Simulation summary

At the rVV10 level, Ge3As2P (C2/m) shows a compression modulus of 37 GPa.
At the DFT-r2SCAN level, ScNi3PtAu (R3m) shows a compression modulus of 184 GPa.
At the PET-OMAD-S (machine-learned potential) level, Al5InP2As3Sb (Pmm2) shows a compression modulus of 66 GPa.
At the PET-MAD-S 1.6 (machine-learned potential) level, Li3AgLu4Te8 (P-3m1) shows a compression modulus of 40 GPa.